First-principles data

cubic CaF6NiTl2 [Fm-3m] by r2SCAN+U -> sizes of spin moments (with spin-orbit coupling, Ni) 1.76 μB
tetragonal AuCr4V5 [P4/mmm] by r2SCAN -> net spin moment (with spin-orbit coupling) 0.12 μB per formula unit
triclinic H4LiMnO14P4 [P-1] by r2SCAN+U+rVV10 -> nearest neighbours (H–O) 1.00 Å, nearest neighbours (P–O) 1.49 Å, nearest neighbours (Mn–O) 1.89 Å, nearest neighbours (Li–O) 2.02 Å
monoclinic Cr2O9Sr3Zr [C2] by r2SCAN+U -> electrons per atom (filled shells, Cr 3d) 3.9, band centre from the valence band top (filled shells, Cr 3d) -3.27 eV, electrons per atom (filled shells, Zr 4d) 1.9, band centre from the valence band top (filled shells, Zr 4d) -3.72 eV, electrons per atom (filled shells, O 2p) 5.0, band centre from the valence band top (filled shells, O 2p) -2.75 eV
SrAl12O19 [P63/mmc] by r2SCAN -> mean electron effective mass 0.46 m_e
Ba2PdPt2 [C2/c] by r2SCAN -> colour CIELAB (L*) 72, colour CIELAB (a*) 1, colour CIELAB (b*) 2, colour CIELAB (C*) 2
Rb2AgFeBr6 [Fm-3m] by HSE06 -> calculated band gap 1.51 eV
monoclinic La8Mg2Zn [C2/m] by r2SCAN -> quadrupole coupling size (Zn) 2.60 MHz, highest NQR line (Zn) 0.749 MHz
trigonal Br6GaLiU [P-31c] by r2SCAN+U -> nearest neighbours (Li–Br) 2.77 Å, nearest neighbours (U–Br) 2.80 Å, nearest neighbours (Ga–Br) 3.11 Å
monoclinic HfLi2S3 [C2/c] by r2SCAN -> formation energy -1.72 eV/atom
monoclinic AuIn3Sr2 [Cm] by r2SCAN -> elastic constant (C11) 74.3 GPa, elastic constant (C12) 31.9 GPa, elastic constant (C13) 23.9 GPa, elastic constant (C22) 89.8 GPa, elastic constant (C23) 37.8 GPa, elastic constant (C33) 71.1 GPa
tetragonal AlGe4Ni15 [P4/mmm] by r2SCAN -> states at the Fermi level per eV per atom of its element (Ni 3d) 0.67, states at the Fermi level per eV per atom of its element (Al 3p) 0.047, states at the Fermi level per eV per atom of its element (Ge 4s) 0.006, states at the Fermi level per eV per atom of its element (Ge 4p) 0.066